With r2SCAN, we obtain for Ba$_{2}$WMoO$_{6}$ (Fm$\bar{3}$m) a calculated density of 8.00 g cm⁻³, an energy above the convex hull of competing phases of 46 meV atom⁻¹, a cohesive energy of 6.13 eV/atom and a density of states at the Fermi energy of 0.14 per eV per atom.
Calculations on ZrNi3 (P63/mmc) with r2SCAN yield a calculated density of 8.66 g cm⁻³, an energy above the convex hull of competing phases of -31 meV atom⁻¹, a cohesive energy of 5.35 eV/atom and a density of states at the Fermi energy of 0.18 per eV per atom.
Calculations on AgTi$_{2}$VSe$_{6}$ (P312) with r2SCAN+rVV10 yield a calculated density of 5.58 g cm⁻³, an energy above the convex hull of competing phases of 26 meV atom⁻¹, a cohesive energy of 4.44 eV/atom and a density of states at the Fermi energy of 0.33 per eV per atom.
With r2SCAN, we obtain for Rb3KAs2O5 (Cm) a calculated density of 3.79 g cm⁻³, an energy above the convex hull of competing phases of 33 meV atom⁻¹ and a cohesive energy of 3.79 eV/atom.
With r2SCAN+rVV10, we obtain for TlCaIBr$_{2}$ (Pnma) a calculated density of 5.06 g cm⁻³, an energy above the convex hull of competing phases of 31 meV atom⁻¹ and a cohesive energy of 3.43 eV/atom.
With r2SCAN+U, we obtain for K$_{2}$NaMnF$_{6}$ (P4/mnc) a calculated density of 3.16 g cm⁻³ and an energy above the convex hull of competing phases of -31 meV atom⁻¹.
With r2SCAN, we obtain for CsHoS2 (R-3m) a calculated density of 5.23 g cm⁻³ and an energy above the convex hull of competing phases of -80 meV atom⁻¹.
Calculations on CsZnIrF$_{6}$ (Imma) with r2SCAN yield a calculated density of 5.85 g cm⁻³, an energy above the convex hull of competing phases of 26 meV atom⁻¹ and a cohesive energy of 3.91 eV/atom.